Calculated properties

LiBa3SbO6 in R-3c was studied in DFT (r2SCAN), where its magnetic moment equals 0.00 μB per atom. V_N in MgZn2In4Al3SnSbN12 in P1 was studied in a hydrogen-like model (on r2SCAN's band mass) (remark: a hydrogen-like estimate), where its DD-RSH-CAM donor transition level below the conduction band minimum equals 0.02 eV and its deepest defect level from the nearest band edge (DD-RSH-CAM) equals 0.02 eV. Within r2SCAN+rVV10, CsSi3P3 in C2/m is found to have a magnetic moment of 0.00 μB per atom. Within DFT-PBEsol, LiTaO2 in R3m is found to have a magnetic moment of 0.00 μB per atom. Within r2SCAN+rVV10, PtTe2 in R-3m is found to have a magnetic moment of 0.00 μB per atom. Within DD-RSH-CAM with spin-orbit coupling, WF4 in Immm is found to have a theoretical DD-RSH-CAM direct–fundamental gap difference E_g,dir − E_g of 0.27 eV. Within DFT-PBEsol, the RbIn31 (201) surface in I4/mmm is found to have a surface energy of 0.39 J m-2. Within DFT (r2SCAN), KZn4P3 in R-3m is found to have a magnetic moment of 0.00 μB per atom. Within r2SCAN+rVV10, GaVCl3 in R3c is found to have a largest site-resolved magnetic moment of 2.43 μB, a saturation magnetization of 0.00 T and a ferromagnetic stabilization energy relative to the lowest competing magnetic order of -24 meV per magnetic atom. the La3YO6 (111) surface in Ia-3 was studied in the study of adsorption in HSE06+D4 (starting from r2SCAN's structures), where its energy of adsorption of OH from the D4-corrected HSE06 hybrid functional equals 0.89 eV. Pd3In7 in Im-3m was studied in DFT (r2SCAN), where its K_0 equals 86 GPa. Within DFT (r2SCAN), MgPd2Zn in I4/mmm is found to have a K_0 of 131 GPa. KCo2Al9 in P6/mmm was studied in DFT (r2SCAN), where its E_form equals -0.29 eV per atom. TiMo3C4 in Pm was studied in DFT (r2SCAN), where its K_0 equals 330 GPa. Ca3C18F2 in Cm was studied in r2SCAN+rVV10, where its average volume per atom equals 10.2 Å³/atom. the ZnBe3Te4 (10-10) surface in P63mc was studied in r2SCAN+rVV10, where its surface energy equals 0.49 J m-2.